DFT-LDA predicts that a sheet of Pt2ZrSe2S4 has a CBM depth below vacuum of 4.94 eV.
WC gives InPd5P in P4/mmm, #123 a N(E) within ~0.4 eV of EF of 0.219 states/eV per atom.
PET-OMat-S (machine-learned potential) gives SnSiC2 in P63mc a bulk modulus of 157 GPa.
MACE-MPA-0 (machine-learned potential) gives a neutral Zr vacancy in D022 ZrAl3 in I4/mmm (36-atom cell, Al-rich) an energy of formation of 1.12 eV.